DFT results

compound	system	method	remark	quadrupole coupling C_Q of ¹⁷O [MHz]	field-gradient asymmetry η
low-density a-InGaZnO$_{4}$ (ρ = 4.75 g/cm³)	O atom (neighbours Zn at 2.00 Å (which has 4 O), In at 2.03 Å (6 O), In at 2.09 Å (5 O); 3.78 Å from the defect) at an O vacancy (charge 0; the missing O was bonded to 3 In; nearest metals In at 1.9 Å, In at 2.1 Å, In at 2.4 Å, Ga at 3.3 Å and Ga at 3.6 Å)	r²SCAN	such values missed their lab check; a learned potential made the glass	3.95	0.54